Simulation summary

formula & case & theory & shortest bond from adsorbate Br to surface B [Å] \\
\hline
atomic bromine adsorbed on molybdenum (110) with boron preadsorbed at 23.2 atoms/nm² & in-plane cell area 1.12 nm² & rev-vdW-DF2 & 1.97 \\